{"compound": "PbGe7", "space_group": "P3m1", "system": "+2.4% uniaxial strain along [1-100]", "method": "DFT-PBE", "density of states N(E) averaged over approximately EF ± 0.2 eV [states/eV per atom]": 0.145, "uniaxial normal stress (compression negative) [GPa]": 1.937}
{"compound": "ZnCdSeTe", "space_group": "R3m", "method": "DFT-PBEsol", "density of states N(E) averaged over approximately EF ± 0.2 eV [states/eV per atom]": 0.330, "average Fermi velocity [10⁵ m/s]": 5.357}
{"compound": "ZnPd2Ti", "space_group": "P4/mmm", "method": "RPBE", "density of states N(E) averaged over approximately EF ± 0.2 eV [states/eV per atom]": 0.978, "average Fermi velocity [10⁵ m/s]": 2.576}
{"compound": "Pt2CuTi", "space_group": "P4/mmm", "system": "at 16 GPa", "method": "DFT-r2SCAN", "density of states N(E) averaged over approximately EF ± 0.2 eV [states/eV per atom]": 0.869, "average Fermi velocity [10⁵ m/s]": 2.752}